First-principles data

crystal	symmetry	case	method	remark	nearest-neighbour Se–W distance, charge state 0 [Å]	off-centre displacement of the Se atom at charge 0 [Å]
O₃W	P2₁/c	Se substituting for O, 4e position, CN = 2 (W), average neighbour distance 1.97 Å	hybrid DFT (HSE06)	this charge state isn't settled	2.27	0.83